Simulation summary

formula	symmetry	system	method	remark	result
bare Ru(0001)	-	(2,4-dimethylpentadienyl)(ethylcyclopentadienyl)ruthenium adsorbed, 1.01 nm² cell	transition-state theory on optB88-vdW//r²SCAN+rVV10	not checked against measurements; crowded by its periodic images; the adsorbed molecule has a nearly broken bond	E_a(molecular desorption, 250 °C) in the Arrhenius rate law 2.69 eV; base-10 logarithm of the rate constant for desorption of the intact molecule in s⁻¹ at 150 °C -12.7; base-10 logarithm of the rate constant for desorption of the intact molecule in s⁻¹ at 250 °C -6.5; base-10 logarithm of the rate constant for desorption of the intact molecule in s⁻¹ at 350 °C -2.3; base-10 logarithm of the rate constant for desorption of the intact molecule in s⁻¹ at 450 °C 0.6
W(110) (clean surface)	-	reaction HfCl4 → HfCl3* + Cl* at a full inhibitor layer of butanethiol (bound by BuSH → C4H9* + S* + ½ H2; 2.7 per nm²), less one molecule per cell,, 1.48 nm² surface unit cell, gas-phase pressure of 10 Pa	transition-state theory on optB88-vdW//r²SCAN+rVV10	not checked against measurements; an unconfirmed saddle; with estimated vibrations	common logarithm of the rate coefficient for the reverse process (per second) at 250 °C 10.1; decadic logarithm of the reaction probability per incident molecule at 250 °C 0.0
a-InGaZnO4 cooled at a rate of 270 × 10¹² K/s	-	O atom (bonded to 3 In and 1 Zn; 3.13 Å from the defect) at an O vacancy (charge 0; the missing O was bonded to 2 In and 2 Zn; nearest metals Zn at 1.5 Å, Zn at 1.9 Å, In at 1.9 Å, In at 2.4 Å and Ga at 3.5 Å)	HSE06 on r²SCAN geometries	such values missed their lab check; a learned potential made the glass	oxygen-17 quadrupolar coupling C_Q -2.59 MHz
bare amorphous HfO2 surface	-	reaction [C4H9S]* + MoO2Cl2 → Cl* + [C4H9S]MoO2Cl at a full inhibitor layer of butanethiol (bound by BuSH → C4H9S* + H*; 0.8 per nm²), 1.19 nm² surface unit cell, gas-phase pressure of 10 Pa	transition-state theory on rev-vdW-DF2//r²SCAN+rVV10	not checked against measurements; an unconfirmed saddle; one patch of a glass that a learned potential made; with estimated vibrations	Arrhenius E_a of the reaction from the adsorbed state at 400 °C 1.25 eV; common logarithm of the forward reaction rate coefficient (per second, from the adsorbed state) at 400 °C 3.9; decadic logarithm of the reaction probability per incident molecule at 400 °C -0.2
bare Rh(111) slab	-	Si atom (in SiH; bonded to H, and to 3 Rh of the surface) of reacted SiH3 (split into SiH (on Rh) and 2 × H (on Rh)), adsorption density 1.01 nm⁻²	r²SCAN ΔSCF on r²SCAN+rVV10 geometries	not checked against measurements; other products may be lower	Si 2p3/2 chemical shift from silicon bonded to 4 H in the free SiH4 molecule, vacuum-referenced by adding the adsorbate-free surface's work function -2.92 eV; initial-state component of the Si 2p3/2 XPS chemical shift with respect to Si coordinated by 4 H in gaseous SiH4, after addition of the adsorbate-free substrate's work function 1.14 eV; screening contribution to the Si 2p3/2 binding energy shift with respect to Si bound to 4 H in gaseous SiH4, with the work function of the adsorbate-free surface added -4.06 eV
FSG dielectric (SiOF) with [F] = 7 at.% (Si36F8O68)	-	one Cl2 molecule, static geometry at the minimum-energy site of one simulation cell, centre 3.03 Å from the closest atom of the guest-free glass, closest contact Cl···O = 2.97 Å	r²SCAN+rVV10	the glass is a bond-switching model	harmonic vibrational frequency of the guest's highest mode with the glass atoms frozen 550 cm-1; 2nd highest harmonic eigenfrequency of the guest with the glass immobilised 140 cm-1; 3rd highest harmonic eigenfrequency of the guest with the glass immobilised 90 cm-1; harmonic vibrational frequency of the guest's 4th highest mode with the glass atoms frozen 80 cm-1; harmonic vibrational frequency of the guest's 5th highest mode with the glass atoms frozen 70 cm-1; harmonic vibrational frequency of the guest's 6th highest mode with the glass atoms frozen 40 cm-1
anatase TiO2	I41/amd	interstitial Mn	DD-RSH-CAM	-	d_NN(Mn–O) at q = +7 1.79 Å; d_NN(Mn–O) at q = +4 1.78 Å; d_NN(Mn–O) at q = +3 1.83 Å; d_NN(Mn–O) at q = +1 1.99 Å
[NbOF(OH)3(H2O)]⁻(aq)	-	singlet with an octahedral ligand arrangement	ωB97M-V/SMD//B3LYP-D4 with 12 explicit outer waters	-	net IAO charge on the outer-sphere waters -0.21 e
Si-O bond-breaking step in wet etching of a silylated oxide or low-k film by aqueous OH⁻ (cluster model SiF3-OSi(CH3)3)	-	3 extra explicit H2O, [etchant] = 1 M, associative pathway	PBE0-D3(BJ)/SMD//B3LYP-D4	this method missed its lab check; no saddle was found, so a constrained structure stands in for it	Gibbs free energy difference ΔG at 25 °C of transition state 1 (Si-O formation accompanied by H transfer) with respect to the sum of the isolated reactants 37.2 kJ mol⁻¹
polar orthorhombic (Pca21) HfO2 with Fe on 6.25% of the cation sites and compensating vacancies on 1.56% of the O sites	-	stress-free, one quasi-random Hf30Fe2O63 cell, single domain, axis 1 the long one and 3 along the polarization as counted from fluorite	DFT-r2SCAN	not checked against measurements	d33 -2.0 pm/V; d31 -6.5 pm/V; d32 -2.1 pm/V; d15 -5.2 pm/V; d24 6.4 pm/V; piezoelectric strain coefficient d33,f of a laterally clamped film, along c -4.07 pm/V
aqueous equilibrium [TiO(H2O)5]²⁺ + Cl⁻ + H⁺ ⇌ [TiCl(OH)(H2O)4]²⁺ + H2O	-	-	ωB97M-V/SMD//B3LYP-D4 with no outer waters and a literature proton hydration energy	not checked against measurements, and ωB97M-V/SMD's mean absolute error on binding constants is 8.1 log units	log_10 K (25 °C) -3.7; standard reaction free energy ΔG° at 25 °C 21.0 kJ mol⁻¹
Mo	Im-3m	suspended (100)-oriented film, 0.63 nm in thickness,, 4-atomic-layer-thick film	PBEsol on rescaled r²SCAN geometries	functionals differ widely on its moments	maximum atomic magnetic moment 0.00 μ_B